Computed values

crystal	theory	remark	energy at the step's foot relative to the terrace [eV]
one adsorbed Ir atom at an A-type step (square microfacet) of Ir(111) with an alternating Ir–Co step edge	GGA-PBEsol	the adatom is metastable, as it's lower once it enters or rearranges the surface; the added element's arrangement is assumed	-1.478
a single Cu adatom at a B step (with a triangular microfacet), with Si in every second site of its edge, of Cu(111)	RPBE	the added element's arrangement is assumed	-0.484